First-principles data

rhombohedral Gd15LuBi16O48 (No. 146) was studied in r²SCAN (remark: the magnetic order is undecided), where its maximum local magnetic moment equals 6.85 μ_B, its magnetization equals 0.06 T and its energy of the lowest non-ferromagnetic order relative to the ferromagnetic state equals -3 meV per magnetic atom.